Calculated properties

[BSE on r²SCAN] β-O3S in P2_1/c, no. 14, element: S: depth of the S K edge's first peak under the conduction band by the Bethe-Salpeter equation = 3.3 eV, linear dichroism of the S K edge = 0.90 Mb
[BSE on r²SCAN] BF7S in I-42m, no. 121, element: S: depth of the S K edge's first peak under the conduction band by the Bethe-Salpeter equation = 8.4 eV, linear dichroism of the S K edge = 0.91 Mb